First-principles data

- baddeleyite (ZrO₂), Ta_Zr-Y_Zr pair, charge -1, spin 1/2, about C1 symmetry, nucleus: Zr with 7 O at 2.01 to 2.31 Å, 3.93 Å from the atom with the most spin: HSE06 (remark: hardly checked against measurements for such a metal; the isotropic part lacks core polarization) Zr-91 spin-dipolar hyperfine constant A_dip (A∥ = A_iso + 2A_dip) 0.91 MHz